Simulation summary

Calculations on ordered YSe₀.₅S₀.₅ in R3m with r2SCAN yield a ΔHf of -2.06 eV/atom.
With r2SCAN, we obtain for FeIr₄ in I4/m a ΔHf of -0.08 eV/atom.
With r2SCAN+rVV10, we obtain for Sc₂MgHf in Pmm2 a ΔHf of 0.10 eV/atom.
With r2SCAN+rVV10, we obtain for BSe₂ in P2₁ (no spin) a ΔHf of -0.16 eV/atom.
Calculations on ZrNbC₂ in R3̄m with r2SCAN yield a ΔHf of -0.84 eV/atom.
With r2SCAN, we obtain for TiRh₂ in Cmmm a ΔHf of -0.76 eV/atom.
With r2SCAN, we obtain for CaAuO₂ in C2/m a ΔHf of -1.71 eV/atom.
Calculations on La₄F in P4̄3m (no spin) with r2SCAN yield a ΔHf of -1.03 eV/atom.
Calculations on Ir₂B in P6₃/mmc with r2SCAN yield a ΔHf of -0.15 eV/atom.
Calculations on Y₁₆ZrRu₁₅O₄₈ in P1̄ with r2SCAN yield a ΔHf of -2.52 eV/atom.
Calculations on NdLu₂Ni₉ in R3̄m with r2SCAN yield a ΔHf of -0.37 eV/atom.
Calculations on Mg₃Nb₂O₈ in C2/m with r2SCAN yield a ΔHf of -2.82 eV/atom.